First-principles data

Crystal, Symmetry, System, Theory, Wavenumber of the lowest-lying optical phonon at the Brillouin zone centre (negative if imaginary) [cm^-1]
Zr3S4Te2, "P3m1, trigonal", -3% equibiaxial strain in (0001), r2SCAN+D3(BJ), 21.40
1T-HfS2, "P-3m1, trigonal", -, LDA, 156.6